formula, system, functional, remark, result
thermal TiSi2 ALD on Si-terminated C49-TiSi2(021) (a < c < b) using TiI4/SiH2Cl2 cycles, "doses: 10 Pa for 2 s then 100 Pa for 10 s, with 5 s purges", a mean-field microkinetic model on optB88-vdW//rev-vdW-DF2 (worse than guessing on published processes), "this model missed its lab check; no growth of TiSi2; that may be false, as this functional puts deposition too far uphill", net Si growth per cycle at 300 °C 0.00 atoms/nm²; net Ti growth per cycle at 300 °C 0.00 atoms/nm²; net Si growth per cycle at 400 °C -0.12 atoms/nm²; net Ti growth per cycle at 400 °C -0.059 atoms/nm²
amorphous InGaZnO4, "O atom (bonded to 2 In and 1 Ga; 3.38 Å from the defect) at an O vacancy holding one H (charge -1; as H on metal; the missing O was bonded to 1 In, 1 Ga and 1 Zn; nearest metals In at 1.6 Å, Ga at 1.7 Å, Zn at 2.5 Å, Zn at 2.7 Å and Ga at 3.7 Å)", LAK on r2SCAN geometries, "such values missed their lab check; a learned potential made the glass; metals trap two of the electrons, and in HSE06 such forms are almost never as stable as charge +1", ¹⁷O QCC (C_Q) 5.23 MHz
amorphous gallium zinc oxide with an atomic Ga:Zn ratio of 5:1, "O atom (bonded to 3 Ga; to 2 Ga and 1 Zn without the defect; 3.87 Å from the defect) at an O vacancy holding one H (charge +1; as H on metal; the missing O was bonded to 2 Ga and 1 Zn; nearest metals Ga at 1.9 Å, Ga at 2.0 Å, Ga at 3.2 Å, Ga at 3.3 Å and Zn at 3.5 Å)", HSE06 on r2SCAN geometries, such values missed their lab check; a learned potential made the glass, ¹⁷O QCC (C_Q) 5.52 MHz
interstitial oxygen in amorphous indium gallium zinc oxide (In:Ga:Zn = 3:2:1), "charge -1, with O bonded to Ga at 1.88 Å, Zn at 1.93 Å, In at 2.19 Å", r2SCAN, a learned potential made the glass, Bader effective charge of that O -1.13 e